Task: estimate the the learned potential PET-MAD (on structures that it relaxed and DFT didn't) result for SrMg3SnSbF (space group P4/nmm) (ion: Mg, by: vacancy).
Answer: Em for Mg vacancy migration (ML potential) 0.53 eV